Calculations on As3Cu2SrTa (space group No. 62) with r2SCAN yield an atomic volume of 19.2 Å3/atom.
Calculations on AsCdGaO (space group No. 148) with r²SCAN+rVV10 yield an atomic volume of 21.3 Å3/atom.
With r²SCAN+rVV10, we obtain for Ag3RuCl6 (space group P-31c) an atomic volume of 21.8 Å3/atom.
Calculations on Al2FeTi (space group No. 139) with r2SCAN yield an atomic volume of 14.2 Å3/atom.
With r2SCAN, we obtain for SrWBS5 (space group Pc) an atomic volume of 22.4 Å3/atom.
Calculations on LiO2V (space group No. 141) with r²SCAN+U yield an atomic volume of 8.8 Å3/atom.
With r²SCAN+U+rVV10, we obtain for F7FeSe (space group No. 14) an atomic volume of 13.6 Å3/atom.
With r2SCAN, we obtain for Ba3CaGeN4 (space group No. 9) an atomic volume of 20.8 Å3/atom.